Simulation summary

r2SCAN+D3(BJ) gives As$_2$I$_2$F$_{11}$ (C2) a mean distance between the arsenic site and the 6 closest atoms of 1.757 angstrom. PBE+D3(BJ) gives As$_2$Sb$_2$S$_3$Te$_3$ (C2/m) a mean distance between the arsenic site and the 6 closest atoms of 2.792 angstrom. r2SCAN gives Bi$_3$AsSeTe$_5$ (Cm) a mean distance between the arsenic site and the 6 closest atoms of 3.003 angstrom. PBEsol predicts that AsSbSTe$_2$ (Cm) has a mean distance between the arsenic site and the 6 closest atoms of 2.833 angstrom. PBE gives Y$_2$TaAsO$_8$ (Cm) a mean distance between the arsenic site and the 6 closest atoms of 1.871 angstrom. PBE gives Y$_2$Sc$_3$InAs$_6$ (Cm) a mean distance between the arsenic site and the 6 closest atoms of 2.832 angstrom. PBE+D3(BJ) gives GaAsS2Se2 (P2/m) a mean distance between the arsenic site and the 6 closest atoms of 2.548 angstrom.